Computed values

## Al4SnO8 (C2/m), (001) in-plane biaxial strain of -1.5%
PBEsol results
effective mass of electrons: 0.42 m_0

## Ba2PbSn3O9 (P4/mmm)
r2SCAN results
effective mass of electrons: 0.24 m_0

## GaAlSb2 (R3m), -4.5% uniaxial strain along [11-20]
PBE results
remark: doubtful: the gap is so narrow that the bands may be inverted
effective mass of electrons: 0.04 m_0

## HfSiC2 (P63mc)
PBE results
effective mass of electrons: 0.52 m_0

## AlTi2VO8 (I-4)
PBE results
remark: doubtful
effective mass of electrons: 1.35 m_0

## Sc2YGaN4 (Pmmm)
PBEsol results
remark: doubtful
effective mass of electrons: 0.21 m_0

## W3MoS7Te, two-dimensional crystal
PBE results
effective mass of electrons: 0.40 m_0

## AlB2N3 (Cm), at 4 GPa
rev-vdW-DF2 results
effective mass of electrons: 0.83 m_0

## Sr2ZrTiO6 (Amm2)
PBEsol results
effective mass of electrons: 0.64 m_0

## ScPb2NbO6 (Amm2), -1% biaxial strain in the (001) plane
MS2 results
remark: doubtful
effective mass of electrons: 0.35 m_0

## SnSiO4 (I41md)
mBJ results
effective mass of electrons: 0.34 m_0

## Rb2TeCl3Br3 (R3m)
PBEsol results
remark: doubtful
effective mass of electrons: 0.46 m_0